DFT results

AgNbO3 in P21/c by r2SCAN meta-GGA → E_f -2.13 eV atom⁻¹
LiUN2 in I41/amd, (001) surface, 5.5 Å film by DFT-LDA → density of states within about 0.2 eV of the Fermi energy 1.511 states/eV per atom, spin polarization near E_F 95.84 %, maximum local spin moment 0.798 μB